Computed values

formula; case; functional; result
Ni_4 cluster on the clean TiC(100) surface; lowest-energy 3D or upright configuration; r2SCAN+rVV10; "shortest intracluster Ni–Ni distance 2.28 angstrom; shortest adsorbate–C(surface) distance 1.86 angstrom; net atomic charge summed over the cluster, Bader method 0.19 e; net spin magnetisation of the cluster by Hirshfeld partitioning 2.5 Bohr magnetons; adhesion energy relative to the free cluster frozen in its supported geometry (positive = bound) 7.38 eV"
Ni_n (n = 4) on O-precovered W(110) (½ ML O in threefold hollows, 2×1 periodicity); lowest-energy 3D or upright configuration; r2SCAN+rVV10; "shortest intracluster Ni–Ni distance 2.23 angstrom; shortest adsorbate–O(surface) distance 1.89 angstrom; net atomic charge summed over the cluster, Bader method 0.23 e; net spin magnetisation of the cluster by Hirshfeld partitioning 2.7 Bohr magnetons; adhesion energy relative to the free cluster frozen in its supported geometry (positive = bound) 7.62 eV"